Computed values

- fluorosilicate glass (SiOF) with 7% F (modelled as Si36F8O68), reaction Si-F + NH3 → Si-NH2 + HF of one molecule with one Si-F bond, at one 1.58 Å bond picked for a low transition state, with the attacked Si bonded to F at 1.58, O at 1.60, O at 1.61 and O at 1.62 Å, and the leaving F to Si at 1.58 Å, the 2nd of 2 such: r2SCAN on r2SCAN+rVV10 geometries (remark: the same calculation in r2SCAN+rVV10 missed its lab check on reaction energies; the glass is a bond-switching model) reaction energy (from the free gas and the empty glass, with the by-product removed to the gas, negative if favourable) 0.82 eV
- decomposition of chemisorbed or physisorbed HCHO to surface-bound CH$_2$ and O on Al/Co-terminated CoAl(110): optB88-vdW//rev-vdW-DF2 (remark: not checked against measurements) reaction energy (each species adsorbed separately) -0.65 eV
- SiCl₂CH₃* → SiClCH₃* + Cl* on the Si-terminated (101̄1) surface of hexagonal MoSi₂: optB88-vdW//rev-vdW-DF2 (remark: not checked against measurements) reaction energy (each species adsorbed separately) -0.67 eV
- a-SiO$_2$ (4.1 OH/nm²), reaction O-H* + Hf(MeCp)2Me2 → O-Hf(MeCp)2Me* + CH4 (Hf(MeCp)2Me2 = dimethylbis(methylcyclopentadienyl)hafnium), 1.45 nm² cell: ωB97M-V//r2SCAN+rVV10 (remark: not checked against measurements; one patch of a glass that a learned potential made; the slab has a lower form) reaction energy (from the separated reactants to the adsorbed products) -2.82 eV, reaction energy (from the separated reactants to the separated products) -2.64 eV, desorption energy of the gaseous product 0.19 eV
- reaction Hf(N(CH3)2)(NH)* → Hf(N(CH3)2)N* + H* on Hf/N-terminated HfN(100): optB88-vdW//rev-vdW-DF2 (remark: this method puts whole depositions too far uphill; the program warned about an electronic state) reaction energy (each species adsorbed separately) 0.38 eV
- *HCOOH → *CHOH + *O over Ru(10$\bar{1}$5): rev-vdW-DF2 (remark: not checked against measurements) reaction energy (each species adsorbed separately) -0.59 eV
- the reaction CH3OH* → CH3* + OH* on Si-terminated Mo3Si(110): r2SCAN+rVV10//rev-vdW-DF2 (remark: not checked against measurements) reaction energy (each species adsorbed separately) -1.08 eV
- amorphous Si3N4 with 4.3 F and 4.3 NH per nm², reaction MoF6 → MoF5* + F* (opening one of the surface's Si-N bonds), 1.16 nm² cell: HSE06-D3(BJ)//r2SCAN+rVV10 (remark: not checked against measurements; its edge-sharing tetrahedra may be unusually reactive; one patch of a glass that a learned potential made; the slab has a lower form) reaction energy (from the separated reactants to the adsorbed products) -1.17 eV
- reaction SiCl* + H* → HCl* + Si* on Si-terminated C54-TiSi2(111): rev-vdW-DF2 (remark: not checked against measurements; the surface itself rearranges) reaction energy (each species adsorbed separately) 1.09 eV
- *BH$_2$Br → *BHBr + *H over Mo(321): r2SCAN+rVV10//rev-vdW-DF2 (remark: not checked against measurements) reaction energy (each species adsorbed separately) 0.03 eV
- decomposition of chemisorbed or physisorbed CH$_3$CHO to surface-bound CH$_3$CO and H on Al/Rh-terminated RhAl(110): optB88-vdW//rev-vdW-DF2 (remark: not checked against measurements) reaction energy (each species adsorbed separately) -0.39 eV
- a-HfO$_2$ (6.7 OH/nm²), reaction O-H* + HfCl4 → O-HfCl3* + HCl at a full inhibitor layer of (dimethylamino)trimethylsilane (bound by SiMe3(NMe2) + H* → SiC3H9* + C2H7N; 2.5 per nm²), less one molecule per cell,, 1.19 nm² cell: ωB97M-V//r2SCAN+rVV10 (remark: not checked against measurements; one patch of a glass that a learned potential made; other bonds change too) reaction energy (from the separated reactants to the separated products) -0.82 eV
- Mo(NH)F$_4$* decomposition to Mo(NH)F$_3$* + F* over Mo/N-terminated β-Mo$_2$N(001): optB88-vdW//rev-vdW-DF2 (remark: this method puts whole depositions too far uphill) reaction energy (each species adsorbed separately) -0.43 eV
- HCOOH* + F* → HCOO* + HF* on W(110): RPBE//rev-vdW-DF2 (remark: not checked against measurements) reaction energy (each species adsorbed separately) 0.44 eV
- Ge(100)-(2×1):H with one H per dimer atom, reaction GeCl4 → GeCl3* + Cl*, 1.28 nm² cell: HSE06-D3(BJ)//r2SCAN+rVV10 (remark: not checked against measurements) reaction energy (from the separated reactants to the adsorbed products) -0.93 eV
- Re(0001) with 8.6 O per nm² on its terrace, etch step *ReO + *O → ReO2(g) (the Re is an adatom, and takes O from the terrace), 1.05 nm² cell: rev-vdW-DF2//r2SCAN+rVV10 (remark: not checked against measurements) reaction energy (to the adsorbed product in its lowest form found) -0.11 eV
- (3 NH$_2$ + 1 NH$_3$) per 4 top Al atoms on AlN(0001), reaction N-H* + HfCp(NMe2)3 → N-Hf(NMe2)3* + CpH (HfCp(NMe2)3 = (cyclopentadienyl)tris(dimethylamido)hafnium), 1.00 nm² cell: rev-vdW-DF2//r2SCAN+rVV10 (remark: not checked against measurements; the polar slab has an unscreened field) reaction energy (from the separated reactants to the separated products, with the surface annealed) 0.57 eV
- clean Cu(111), reaction HfI4 → HfI3* + I* at a full inhibitor layer of butanethiol (bound by BuSH → C4H9S* + ½ H2; 6.1 per nm²), 1.48 nm² cell: rev-vdW-DF2//r2SCAN+rVV10 (remark: not checked against measurements; a product has no bond to the surface, and might desorb; includes a rearrangement of the surface; the inhibitors move aside, over an unknown barrier) reaction energy (from the separated reactants to the adsorbed products) -0.28 eV
- *CH$_3$CH$_2$CH$_2$CH → *CH$_3$CH$_2$CH$_2$C + *H over Rh(111): optB88-vdW//rev-vdW-DF2 (remark: not checked against measurements) reaction energy (each species adsorbed separately) -0.75 eV
- the reaction AlH2Cl* → AlH2* + Cl* on Al/Sc-terminated Al3Sc(111): rev-vdW-DF2 (remark: this method puts whole depositions too far uphill) reaction energy (each species adsorbed separately) -0.33 eV
- amorphous-phase As$_2$Se$_3$, reaction As-As + H2O → As-OH + H-As of one molecule with one As-As bond, at one 2.48 Å bond picked as typical, with the attacked As bonded to 2 Se and 1 As, and the leaving As to 2 Se and 1 As at angles of 87° and 88° to the bond: PBE0-D3(BJ) on r2SCAN+rVV10 geometries (remark: the same calculation in r2SCAN+rVV10 missed its lab check on reaction energies; a learned potential made the glass) reaction energy (from the free gas and the empty glass, negative if favourable) 0.97 eV
- the reaction Pt(MeCp)(CH3)3* + H* → Pt(MeCp)(CH3)2* + CH4* on Si-terminated PtSi(011) (axes b < a < c): rev-vdW-DF2 (remark: this method puts whole depositions too far uphill) reaction energy (each species adsorbed separately) -1.80 eV
- the reaction CH3C(CH2)N* → CH3CN* + CH2* on Ni/Si-terminated NiSi(111): rev-vdW-DF2 (remark: not checked against measurements) reaction energy (each species adsorbed separately) 0.09 eV
- clean Si(001)-2×1 at an in-plane strain of −1.5%, reaction Si2H6(g) → SiH3* + SiH3* (dissociative adsorption; the two halves go to facing atoms of two dimer rows) at whichever two nearby dimer atoms give the lowest path (bare Si and bare Si), 2.29 nm² cell: r2SCAN+rVV10 (remark: not checked against measurements; a state with two lone dangling bonds may have a lower, spin-polarized form) reaction energy (from the separated reactants to the product) -2.17 eV